Simulation summary

At the DFT (LDA) level, Al3Ga2InSb6 (P3m1) (remark: doubtful: the gap is so narrow that the bands may be crossed or inverted) shows a computed minimum vertical band gap of 0.094 eV. According to DFT-PBEsol, Rh2IrTa3Zr6 (Cmmm) has an enthalpy of formation of -0.38 eV atom⁻¹. At the DFT-r2SCAN level, SrGa2Bi (P4/mmm) shows a V/N of 26.4 Å3/atom. At the mBEEF level, Zn5MgO6 (P-3m1) (at 12 GPa) shows a computed bandgap of 2.22 eV. At the PET-MAD-S 1.6 (machine-learned potential) level, ordered Mg0.5Cd0.5O (Pmmn) shows a bulk elastic modulus of 148 GPa. At the rVV10 level, W2ReS5Te (Cm) shows an electronic DOS in a window of about ±0.2 eV centered on the Fermi energy of 0.573 states/eV per atom. At the DFT-HSE06 level, ZnCuY2As2O2 (P-4m2) (+2.4% biaxial strain in the (110) plane) shows an electronic DOS in a window of about ±0.2 eV centered on the Fermi energy of 0.149 states/eV per atom, a strain energy of 9.132 meV atom⁻¹ and a half-trace of the in-plane stress tensor (compression negative) of 3.419 GPa. At the DFT-HSE06 level, Tl6MoO12 (R-3) (remark: doubtful: it includes the strain energy of another functional's geometry) shows an enthalpy of formation of -0.88 eV atom⁻¹. According to DSH, ordered Sr0.25Ca0.75Cl2 (Pm-3m) has a computed bandgap of 8.00 eV. According to MACE-MPA-0 (machine-learned potential), Al2MoTi5C4 (P-3m1) has an enthalpy of formation of -0.70 eV atom⁻¹. At the MACE-MPA-0 (machine-learned potential) level, CuPtLa2 (Amm2) (-1.2% biaxial strain in the (100) plane) shows a V/N of 25.2 Å3/atom. At the SevenNet-l3i5 (machine-learned potential) level, AlZnRhIr (F-43m) (-1.6% biaxial strain in the (110) plane) shows a V/N of 13.6 Å3/atom. At the r2SCAN+rVV10 level, CuCaC2 (Amm2) shows a V/N of 12.9 Å3/atom. According to DFT-PBEsol, InGa3As4 (Pmm2) (+0.5% biaxial strain in the (010) plane) (remark: without LO-TO splitting) has a highest phonon wavenumber at q = 0 (without LO–TO splitting) of 258 1/cm. At the DFT-r2SCAN level, Cu2SrSiSSe3 (P1) shows a maximum distance from Si to its first-shell neighbors of 2.302 angstrom. According to rVV10, strontium diiodide (R-3m) (remark: without LO-TO splitting) has a highest phonon wavenumber at q = 0 (without LO–TO splitting) of 132 1/cm. At the DFT-PBEsol level, KAgTiF6 (P312) (remark: without LO-TO splitting) shows a highest phonon wavenumber at q = 0 (without LO–TO splitting) of 575 1/cm. At the r2SCAN+D4 level, BaSiO3 (R-3m) (-4.5% uniaxial strain along [1-100]) shows a V/N of 11.5 Å3/atom. According to r2SCANh, Sn2H3Br (Cmcm) has a computed minimum vertical band gap of 1.705 eV. At the DFT-r2SCAN level, Mo2VTiO6 (R3) (+3.6% biaxial strain in the (0001) plane) (remark: doubtful: the cells may be in different spin or electronic states, so their differences needn't come from the stated change) shows a lowest optical-branch frequency at the BZ center (negative for an imaginary mode) of 35.32 1/cm. According to SCAN+rVV10, Sr3STe2 (I4/mmm) has a hole effective mass (harmonic mean over directions) of 0.388 m_0. At the TPSS level, 4H hexagonal metallic silver shows an electronic DOS in a window of about ±0.2 eV centered on the Fermi energy of 0.277 states/eV per atom and an average v_F of 13.59 10⁵ m/s. According to PET-OMAD-S (machine-learned potential), Ba2NCl (R-3m) has a modulus of rigidity (Hill average) of 18.02 GPa, a polycrystalline Young's modulus (Hill) of 46.94 GPa, an elastic stiffness coefficient c11 of 65.52 GPa, an elastic stiffness coefficient c12 of 23.12 GPa, an elastic stiffness coefficient c13 of 28.32 GPa and an elastic stiffness coefficient c33 of 66.42 GPa. According to r2SCAN+rVV10+SOC, AlGeTe3 (P-31m) (remark: doubtful) has an average electron effective mass of 0.44 m_0.